- ZrSe3 (zirconium triselenide) (space group #11): PBE+D3(BJ) average DOS within approximately ±0.2 eV of the Fermi level 0.102 states/eV per atom
- Fe (elemental iron), thin (0001)-oriented layer, about 10 Å thick, with Ru for the outermost Fe: PBEsol average DOS within approximately ±0.2 eV of the Fermi level 1.207 states/eV per atom, degree of spin polarisation around E_F -1.43 %